First-principles data

With r2SCAN, we obtain for hexagonal Nb3C2As (space group P63/mmc) (remark: metallic, and in good metals electrons carry most of the heat) an electronic contribution to the thermal conductivity (WF law, PBEsol, 300 K) of 13 W/m·K, a ratio of bulk modulus to shear modulus of 1.96, a P-wave velocity V_P of 6.90 km s⁻¹, a shear sound velocity of 3.80 km s⁻¹, a Debye velocity of 4.24 km s⁻¹, a Debye temperature of 533 K and a lower limit of lattice thermal conductivity of 1.4 W/m·K.